An interstitial silicon atom in tungstenite (tungsten(IV) sulfide) (P6_3/mmc, No. 194) was studied in G0W0@r2SCAN + r2SCAN+rVV10 relaxation energies (remark: a lower state may be missing; not converged with the cell's size; not checked against measurements), where its trap level E_t − E_v (+1/+2) equals 0.75 eV.

A rhenium dopant on a silicon site in α-trisilicon tetranitride (Wyckoff 6c, CN = 4 (N), d_avg = 1.74 Å) was studied in DD-RSH-CAM (remark: spin-orbit coupling matters here, and is left out; less sure for a partly filled d or f shell; the carriers may be the host's own; a charge may not be stable), where its trap level E_t − E_v (-4/-3) equals 6.49 eV and its trap depth E_c − E_t (-4/-3) equals 0.76 eV.

As measured, AlN (wurtzite, P63mc) has a defect level above the valence band of 740 meV (film, for Zn, acceptor, photoluminescence). A zinc dopant on an aluminum site in 2H-aluminium nitride (lowest formation energy configuration for each q) was studied in DFT-r2SCAN (remark: not checked against measurements), where its trap level E_t − E_v (-1/0) equals 0.57 eV, its pressure derivative of the (0/-1) level position above the valence-band maximum equals 3 meV/GPa and its pressure coefficient of the (0/-1) transition level relative to the conduction band, as depth below the CBM equals 39 meV/GPa.

Within r2SCAN with HSE06 band edges, an interstitial molybdenum atom in 4H-carborundum (P6_3mc, No. 186) (remark: a lower state may be missing; less sure for a partly filled d or f shell; a charge may not be stable; an unsure finite-size correction; the host's gap may be too narrow) is found to have a trap level E_t − E_v (+3/+4) of 0.02 eV and a trap depth E_c − E_t (+3/+4) of 3.12 eV.

substitutional NH2 on the S site in a freestanding 2H-MoS2 monolayer was studied in dielectric-dependent range-separated hybrid r2SCAN (remark: such values missed their lab check), where its trap level E_t − E_v (0/+1) equals 1.15 eV, its trap depth E_c − E_t (0/+1) equals 1.61 eV, its vacuum-referenced (+1/0) charge transition level equals -5.51 eV, its trap level E_t − E_v (-1/0) equals 2.49 eV, its trap depth E_c − E_t (-1/0) equals 0.26 eV and its vacuum-referenced (0/-1) charge transition level equals -4.17 eV.

Within DFT-HSE06, a chromium dopant on a hafnium site in monoclinic hafnium(IV) oxide (total magnetization (μB): 1 for q = +1, 2 for q = 0) is found to have a trap level E_t − E_v (0/+1) of 0.73 eV and a trap depth E_c − E_t (0/+1) of 4.99 eV.

Within DFT-HSE06, Ru on Se's site in free-standing monolayer 2H-WSe2 (remark: such values missed their lab check) is found to have a trap level E_t − E_v (0/+1) of 0.23 eV, a trap depth E_c − E_t (0/+1) of 1.85 eV, a vacuum-referenced (+1/0) charge transition level of -5.25 eV, a trap level E_t − E_v (-1/0) of 1.85 eV, a trap depth E_c − E_t (-1/0) of 0.23 eV and a vacuum-referenced (0/-1) charge transition level of -3.62 eV.

interstitial O in amorphous InGaZnO4 (cooled at 270 K/ps) (at a site where it rests at charge 0 as a peroxide ion, with O bonded to In at 2.17 Å, In at 2.23 Å, In at 2.24 Å, and O bonded to Ga at 1.90 Å, In at 2.25 Å) was studied in DFT-r2SCAN (remark: a learned potential made the glass; not checked against measurements, and a related check on crystals missed; one site in one model), where its trap level E_t − E_v (-2/0) equals 0.38 eV.

Si interstitial within a freestanding 2H-MoSe2 monolayer was studied in r2SCAN+rVV10 + SOC (remark: the same atoms are lower as another defect; such values missed their lab check), where its trap level E_t − E_v (0/+1) equals -0.24 eV, its trap depth E_c − E_t (0/+1) equals 1.70 eV, its vacuum-referenced (+1/0) charge transition level equals -5.72 eV, its trap level E_t − E_v (-1/0) equals 1.80 eV, its trap depth E_c − E_t (-1/0) equals -0.34 eV and its vacuum-referenced (0/-1) charge transition level equals -3.68 eV.

Within DFT-r2SCAN, an indium-vacancy complex in diamond cubic elemental silicon (lowest formation energy configuration for each q) (remark: the spin is unsure) is found to have a trap level E_t − E_v (-1/0) of 0.44 eV, a pressure derivative of the (0/-1) level position above the valence-band maximum of 0 meV/GPa and a pressure coefficient of the (0/-1) transition level relative to the conduction band, as depth below the CBM of -18 meV/GPa.

Within HISS, a cobalt dopant on a gallium site in wurtzite gallium mononitride (total magnetization (μB): 5 for q = +1, 4 for q = 0) (remark: this method missed its lab check) is found to have a trap level E_t − E_v (0/+1) of 0.04 eV and a trap depth E_c − E_t (0/+1) of 4.02 eV.

Ru on As's site in As2Se3 (C2/m) (on the 4i site with 6 Se neighbours at a mean 2.68 Å) was studied in r2SCAN+rVV10 with HSE06 band edges (remark: less sure for a partly filled d or f shell; a charge may not be stable; the carriers may be the host's own; this method missed its lab check), where its trap level E_t − E_v (-3/-1) equals 1.00 eV and its trap depth E_c − E_t (-3/-1) equals 0.06 eV.

Within DFT-HSE06, Re on Zr's site in monoclinic ZrO2 (P21/c) (remark: spin-orbit coupling matters here, and is left out; less sure for a partly filled d or f shell; the host's gap may be too narrow) is found to have a trap level E_t − E_v (-1/0) of 4.65 eV and a trap depth E_c − E_t (-1/0) of 0.62 eV.

Within r2SCAN+rVV10 + SOC, an C atom at an interstitial site inside a suspended 1T-PtSe2 monolayer (remark: the same atoms are lower as another defect; such values missed their lab check) is found to have a trap level E_t − E_v (0/+1) of 0.12 eV, a trap depth E_c − E_t (0/+1) of 1.27 eV, a vacuum-referenced (+1/0) charge transition level of -5.63 eV, a trap level E_t − E_v (-1/0) of 1.19 eV, a trap depth E_c − E_t (-1/0) of 0.20 eV and a vacuum-referenced (0/-1) charge transition level of -4.56 eV.

A phosphorus dopant on a selenium site in γ-indium(II) selenide (R3m, No. 160) (site 3a, first coordination shell 3 × In, average site–In distance 2.65 Å) was studied in DFT-HSE06 (remark: may be too deep; not checked against measurements), where its trap level E_t − E_v (-1/0) equals 0.15 eV and its trap depth E_c − E_t (-1/0) equals 1.01 eV.